Simulation summary

When ML SnS (SnS structure) (at -2% strain along the zigzag axis with the other axis held, in a form with no polar shift, on the polar form's lattice) is calculated with DFT-LDA (remark: not checked against measurements), the total-energy difference E − E(polar) is 1.08 meV per 4-atom cell.